V2W (P63/mmc), (10-10) surface, 8.5 Å film
functional: PBEsol+DMFT
maximum long-time d-shell magnetic moment in the paramagnetic phase: 0.429 μB
largest instantaneous d-shell magnetic moment: 2.023 μB
quasiparticle mass renormalization: 1.204

ZrCoSi (No. 129), (100) surface, 13.0 Å slab
functional: PBEsol+DMFT
maximum long-time d-shell magnetic moment in the paramagnetic phase: 0.154 μB
largest instantaneous d-shell magnetic moment: 1.398 μB
quasiparticle mass renormalization: 1.160

Ti3W (Cmcm)
functional: PBEsol+DMFT
maximum long-time d-shell magnetic moment in the paramagnetic phase: 0.257 μB
largest instantaneous d-shell magnetic moment: 1.663 μB
quasiparticle mass renormalization: 1.171

MnCoGa2 (No. 123), neutral missing cobalt atom, supercell of 32 atoms
functional: PBEsol+DMFT
maximum long-time d-shell magnetic moment in the paramagnetic phase: 2.533 μB
largest instantaneous d-shell magnetic moment: 2.952 μB

FeCo4Pd3 (No. 6)
functional: PBEsol+DMFT
maximum long-time d-shell magnetic moment in the paramagnetic phase: 2.725 μB
largest instantaneous d-shell magnetic moment: 2.891 μB

Ru3Co5Ni2 (Cm)
functional: PBEsol+DMFT
maximum long-time d-shell magnetic moment in the paramagnetic phase: 0.674 μB
largest instantaneous d-shell magnetic moment: 1.599 μB
quasiparticle mass renormalization: 1.795

CoNi (No. 187), gold dopant on a nickel site, 8.33% Au-doped
functional: PBEsol+DMFT
maximum long-time d-shell magnetic moment in the paramagnetic phase: 1.000 μB
largest instantaneous d-shell magnetic moment: 1.674 μB

Ti6Sn2O (No. 225)
functional: PBEsol+DMFT
maximum long-time d-shell magnetic moment in the paramagnetic phase: 0.340 μB
largest instantaneous d-shell magnetic moment: 1.684 μB

A15 V3Sb (No. 223), germanium dopant on an antimony site, 1/8 substitution
functional: PBEsol+DMFT
maximum long-time d-shell magnetic moment in the paramagnetic phase: 0.200 μB
largest instantaneous d-shell magnetic moment: 1.912 μB

RhAuIn4 (No. 123)
functional: PBEsol+DMFT
maximum long-time d-shell magnetic moment in the paramagnetic phase: 0.036 μB
largest instantaneous d-shell magnetic moment: 1.097 μB
quasiparticle mass renormalization: 1.030

ordered Sr0.5Ca0.5NbO3 (No. 121), bismuth dopant on a calcium site, 1/4 substitution
functional: PBEsol+DMFT
maximum long-time d-shell magnetic moment in the paramagnetic phase: 0.151 μB
largest instantaneous d-shell magnetic moment: 1.474 μB

CrAuSe4 (P2/m), neutral Au vacancy, 24-atom cell
functional: PBEsol+DMFT
maximum long-time d-shell magnetic moment in the paramagnetic phase: 3.316 μB
largest instantaneous d-shell magnetic moment: 3.525 μB

Mo4MnB2Si (No. 69), neutral boron-on-silicon antisite defect, supercell of 32 atoms
functional: PBEsol+DMFT
remark: not the ground state
maximum long-time d-shell magnetic moment in the paramagnetic phase: 1.942 μB
largest instantaneous d-shell magnetic moment: 2.583 μB

Hf3Co2Ni4Si6 (No. 12), neutral silicon-on-cobalt antisite defect, supercell of 45 atoms
functional: PBEsol+DMFT
maximum long-time d-shell magnetic moment in the paramagnetic phase: 0.352 μB
largest instantaneous d-shell magnetic moment: 1.375 μB

cubic Laves phase NbCr2, indium dopant on a niobium site, 1/8 substitution
functional: PBEsol+DMFT
maximum long-time d-shell magnetic moment in the paramagnetic phase: 0.221 μB
largest instantaneous d-shell magnetic moment: 2.017 μB

vanadium(III) oxyfluoride (No. 92), (100) surface, 9.2 Å slab
functional: PBEsol+DMFT
maximum long-time d-shell magnetic moment in the paramagnetic phase: 2.000 μB
largest instantaneous d-shell magnetic moment: 2.176 μB